- CH₃CCH adsorbed on the Mo (110) facet: r²SCAN+rVV10//rev-vdW-DF2 (remark: the same calculation in rev-vdW-DF2 missed its lab check) adsorption energy E_ads (negative = bound) -4.36 eV, E_f (vs. CH₄(g), H₂(g)) 0.95 eV